Simulation summary

Compound	Symmetry	System	Theory	Remark	Result
P42/nmc tetragonal Hf0.5Zr0.5O2, Al on 18.8% of cation sites, compensating O vacancies on 4.69% of O sites	-	no applied stress, one SQS realization with cell contents Hf13Zr13Al6O61	r2SCAN+rVV10	the tetragonal cell is distorted, and is tetragonal only on average	ECN of O 3.0; mean bond length around O 2.057 angstrom
amorphous In-Ga-Zn oxide (In:Ga:Zn = 2:1:1)	-	O atom (bonded to 1 In, 1 Ga and 2 Zn at 1.91 to 2.16 Å), defect-free, quenched sample 3	HSE06 on r2SCAN geometries	such values missed their lab check; a learned potential made the glass	C_Q(¹⁷O) -3.12 MHz
GaN	-	Li incorporated on the Ga sublattice, total spin moment of 3 μB in the +1 charge state and 2 μB in the 0 charge state	DD-r2SCAN + one-dimensional multiphonon theory with HSE06 coupling	the same atoms are lower as another defect; the spin is unsure; the carrier changes its orbital on the way; from an extrapolated curve; such values missed their lab check badly, and real capture can be far faster	direct nonradiative multiphonon hole capture cross section at T = 300 K, initial charge state 0 1.5e-14 cm²
polar orthorhombic HfO2 (space group 29) with a cation-site Ce fraction of 6.25%	-	0 GPa, Hf30Ce2O64 quasirandom supercell, single configuration, single domain, 1-axis on the long axis, 3-axis on the polarization vector as defined from cubic fluorite	DFT-LDA	not checked against measurements	piezoelectric tensor element e33 -1.56 C/m2; piezoelectric tensor element e31 -1.22 C/m2; piezoelectric tensor element e32 -1.37 C/m2; piezoelectric tensor element e15 -0.12 C/m2; piezoelectric tensor element e24 0.72 C/m2
the gas-phase dissociative electron attachment e⁻ + Si(OH)4 → Si(OH)3 + OH⁻	-	-	PBE0-D3(BJ)//ωB97X-D3(BJ)	not checked against measurements	thermodynamic threshold (T = 0 K) 4.04 eV
ligand-exchange equilibrium [Ga(H2O)6]³⁺ + CO3²⁻ ⇄ [Ga(HCO3)(OH)(H2O)4]⁺ + H2O in aqueous medium	-	ligand, in any protonation state: carbonate	r2SCAN-D4/SMD//B3LYP-D4 with 12 explicit outer waters	the same calculation in ωB97M-V/SMD missed its lab check; the method's mean absolute error on like measurements is 1.9 log units	log10 K_assoc at T = 25 °C 10.7
TiSi2	#70	Ti excess of 0.2 at.%, cell axes labeled in order of increasing length	RPBE + transition-state theory with r2SCAN vibrations	the same calculation in r2SCAN missed its lab check on diffusion in compounds; leaves out a mechanism that could be faster; a lower path may exist	Ea(Df.u., ∥ a, 300 °C) for net transport of whole formula units, non-tracer 3.18 eV; base-10 logarithm of the formula-unit diffusion coefficient for net, non-tracer transport parallel to a, in cm²/s, at 100 °C -44.5; base-10 logarithm of the formula-unit diffusion coefficient for net, non-tracer transport parallel to a, in cm²/s, at 300 °C -29.6; base-10 logarithm of the formula-unit diffusion coefficient for net, non-tracer transport parallel to a, in cm²/s, at 400 °C -25.4
gas-phase dissociative electron attachment e⁻ + (CH2SiH3)2 → SiH3CH2CH2⁻ (as loosely held pieces) + SiH3	-	parent molecule: 1,4-disilabutane	PBE0-D3(BJ)//ωB97X-D3(BJ)	not checked against measurements	thermodynamic threshold (T = 0 K) 2.94 eV
rutile GeO2	-	migration of the P interstitial, path: the lowest for long-range travel, charge +3	r2SCAN meta-GGA	not checked against measurements	migration barrier Em 2.95 eV; volume of migration, defined as +∂Em/∂p -0.6 Å3; slope of migration energy vs. tensile biaxial strain in the (001) plane 55 meV/%; lowest (signed) strain coefficient of the migration energy among orientations, under uniaxial tension along [100] -37 meV/%; max. dE_m/dε over orientations (uniaxial stress ∥ [100], tensile ε > 0) 67 meV/%
isolated neutral P–Y atom pair	-	lowest state identified, atoms colliding head-on, vs. initial relative kinetic energy	scalar-relativistic CCSD(T)	not checked against measurements	r_min(E = 3000 eV) 0.3489 angstrom
gaseous CFBr3	-	name: tribromofluoromethane	B2GP-PLYP-D3(BJ)//ωB97X-D3(BJ)	-	vertical ionization energy 10.41 eV
gas-phase dissociation InMe2(iBu) → InMe(iBu) + CH3	-	-	ωB97M-V//ωB97X-D3(BJ)	not checked against measurements	energy required to break the bond at T = 0 K 2.75 eV
Ge	Fd-3m	N on Ge's site at the intrinsic stacking fault on (111), charge +1	r2SCAN (VASP)	not checked against measurements	segregation energy at the site closest to the fault plane (negative = bound) -0.009 eV; ΔE_seg (most favorable site near the fault, negative = segregation favored) -0.017 eV
polar orthorhombic HfO2 (space group 29) with cation-site Sr at 3.12% and compensating O vacancies on 1.56% of the O sublattice	-	0 GPa, Hf31SrO63 quasirandom supercell, single configuration, single domain, 1-axis on the long axis, 3-axis on the polarization vector as defined from cubic fluorite	HSE06 hybrid DFT	not checked against measurements	piezoelectric strain constant d33 -1.6 pm/V; piezoelectric strain constant d31 -3.7 pm/V; piezoelectric strain constant d32 -2.0 pm/V; piezoelectric strain constant d15 -3.9 pm/V; piezoelectric strain constant d24 4.8 pm/V; d33,f (clamped film, along c) -3.22 pm/V
single Mo adatom on W(110) with 0.25 ML Co substituted into the top layer	-	-	DFT (PBEsol)	the added element's arrangement is assumed	adatom–W bond length (shortest) at the lowest-barrier diffusion transition state 2.32 angstrom; adatom height at the transition state of the easiest hop, relative to the clean surface's outermost atom 1.86 angstrom; Bader charge at the transition state of the lowest-barrier hop -0.02 e; abs(ms) of the adatom from Hirshfeld partitioning, saddle point of the lowest-barrier hop 0.03 μ_B
gaseous BMe3(NHMe2)	-	-	PBE0-D3(BJ)	-	B-C bond distance, center to ligand 1.621 angstrom; B-N bond distance, center to ligand 1.688 angstrom; intrinsic atomic orbital charge on the central B 0.18 e; q(B) of the central atom from Bader analysis 1.95 e
gaseous CoCl2(NH2)	-	name: amidodichlorocobalt	ωB97M-V//ωB97X-D3(BJ)	not checked against measurements	vertical ionization energy 10.05 eV; adiabatic ionisation energy 9.80 eV; EA (vertical) 3.31 eV; EA (adiabatic) 3.62 eV
MoO(C2H4)Cl2 on the (110) surface of molybdenum	-	-	rev-vdW-DF2	-	q_Bader(ads) -2.28 e; Δφ on adsorption at 1.12 nm² per adsorbate -0.60 eV; highest adsorbate normal-mode frequency (harmonic approximation) 3005 cm^-1
4H-SiC	#186	Te incorporated on the C sublattice, 4H, C(k) site, neutral charge state, defect concentration 1×10²⁰ cm⁻³, directionally averaged	r2SCAN + T-matrix and Boltzmann transport	this method missed its lab check	phonon thermal conductivity at 300 K with the defect's mass mismatch but unchanged force constants 152 W m-1 K-1; lattice thermal conductivity κL at 300 K including only the force-constant perturbation of the defect 258 W m-1 K-1
BN	F-43m	interstitial O, charge -2, no free-carrier scattering	r2SCAN + T-matrix and Boltzmann transport	this method missed its lab check on dopants that give free carriers; the defect's scattering is probably a little low	defect density threshold for 10% suppression of κph at T = 300 K 3.1e+18 cm⁻³; defect density threshold for 50% suppression of κph at T = 300 K 4.4e+19 cm⁻³
gas-phase reaction [CuBr]2 → 2 CuBr	-	-	r2SCAN-D4//PBE0-D3(BJ)	not checked against measurements	298 K dissociation enthalpy 235.1 kJ/mol
model 3 of a 4H-SiC slab with SiO2-covered polar surfaces	-	Si atom (bonded to 3 O at 1.58 to 1.79 Å and 1 C at 1.94 Å; bonded to the added C; 2.5 Å into the amorphous SiO2 from the interface at the C face (000-1) of 4H-SiC) at interstitial C (charge +2; 1.0 Å into the amorphous SiO2 from the interface at the C face (000-1) of 4H-SiC) in a stack	HSE06 ΔSCF	atoms' shifts narrowly missed their lab check; one small model of the interface; atoms move off their sites; a lower structure may be missing; the frozen core made Si's shifts 12% too large in test molecules	ΔEB(Si 2p) relative to the same atom in the defect-free system 2.20 eV
amorphous phase of In-Ga-Zn-O with 1:3:6 cation stoichiometry	-	Ga atom (neighbours O at 1.83, 1.85 and 1.88 Å; H at 1.66 Å; nearest metal Zn at 3.06 Å; 1.66 Å from the defect) at an O vacancy holding one H (charge +1; as H on metal; the missing O was bonded to 1 In, 2 Ga and 1 Zn; nearest metals Ga at 1.8 Å, Zn at 1.9 Å, In at 2.6 Å, Ga at 2.9 Å and Ga at 3.3 Å)	r2SCAN meta-GGA	not checked against measurements; a learned potential made the glass; includes a lasting rearrangement of the glass; without the cell's charged background, about 0.2 eV higher per unit of positive charge; with the core hole its sign may differ	initial-state Ga 1s binding energy relative to the average for gallium in the defect-free film 0.57 eV; initial-state Ga 1s core-level shift (CLS) from the same atom's binding energy in the pristine structure 0.14 eV
the reaction Ru(cymene)(chd)* → Ru(cyclo[CH2CHCHCHCHCH])(cymene)* + H* on Ru(0001)	-	chd: 1,3-cyclohexadiene, cymene: p-cymene	rev-vdW-DF2	-	r(C···H) of the scissile bond in the transition structure 1.51 angstrom; rigid-slab imaginary frequency at the first-order saddle point, given as a positive number 843 cm^-1; net adsorbate charge at the transition state from Bader analysis 0.03 e; ΔZPE‡ (forward) -0.10 eV
CaZnSn	#186	after r2SCAN structural relaxation	PBEsol + Boltzmann transport with a constant mean free path	not checked against measurements	transverse orbital magnetoresistance Δρ/ρ at Bλ = 100 T nm (averaged over three axes) 1.7 %; transverse orbital magnetoresistance Δρ/ρ at Bλ = 1000 T nm (averaged over three axes) 87 %; orbital LMR at B × MFP = 100 T nm (mean of three axes) 0.23 %; orbital LMR at B × MFP = 1000 T nm (mean of three axes) 5.5 %
amorphous phase of In-Ga-Zn-O with 5:1:3 cation stoichiometry	-	O atom (bonded to 2 In and 1 Ga at 1.83 to 2.24 Å), defect-free, melt-quenched sample 3	LAK on r2SCAN geometries	such values missed their lab check; a learned potential made the glass	C_Q(¹⁷O) 3.32 MHz
gaseous CoO(OH)2	-	name: dihydroxooxocobalt	ωB97M-V//ωB97X-D3(BJ)	spin-contaminated	energy change of the cation on relaxation from the neutral geometry (with rearrangement) -1.28 eV
single Rh atom on free-standing ML 1H-MoSe2 with one empty Se column	-	-	HSE06+rVV10 on r2SCAN+rVV10 geometries	not checked against measurements; the saddle is unconfirmed; leaving the opening costs more	through-plane migration barrier across the sheet from the landing site 1.50 eV
reactant complex for gas-phase oxidative addition of CH3OH to RhCl(CO)2 to give RhH(CH3O)Cl(CO)2	-	singlet spin state	ωB97X-D3(BJ)	-	scissile O–H bond distance 0.98 angstrom; oxygen-hydrogen bond order from Mayer analysis for the bond that the reaction breaks 0.90; Rh–O separation for the bond created by the reaction 2.14 angstrom; rhodium-oxygen bond order from Mayer analysis for the bond that the reaction forms 0.32; Rh–H separation for the bond created by the reaction 2.44 angstrom; rhodium-hydrogen bond order from Mayer analysis for the bond that the reaction forms 0.00
gaseous SiMe(vinyl)	-	name: methyl(vinyl)silicon	ωB97M-V without VV10//ωB97X-D3(BJ)	-	electric dipole moment 1.30 D
amorphous phase of In-Ga-Zn-O with 1:1:4 cation stoichiometry	-	O atom (bonded to 3 In and 1 Zn; 3.35 Å from the defect) at an O vacancy (charge +2; the missing O was bonded to 2 In and 2 Zn; nearest metals Zn at 2.4 Å, In at 2.4 Å, In at 2.4 Å, Zn at 2.9 Å and Zn at 3.4 Å)	HSE06 on r2SCAN geometries	such values missed their lab check; a learned potential made the glass	C_Q(¹⁷O) -2.59 MHz
atomic B on the Si-terminated CoSi2(111) surface	-	2.0 B atoms/nm², most stable site	BEEF-vdW on rescaled rev-vdW-DF2 geometries	the same calculation in rev-vdW-DF2 missed its lab check on pure metals; the thin clean slab is slightly more stable with its upper planes slid	adsorption energy for BH3(g) + * → B* + 3/2 H2(g) (negative if exothermic) 0.06 eV